Calculated properties

Q: What does vdW-DF2 give for HfTiNi2W2 (Imm2) (remark: doubtful: it includes the strain energy of another functional's geometry)?
A: The mixing energy relative to HfTiNi₄ and HfTiW₄ in the F4̄3m structure is 132.5 meV/atom.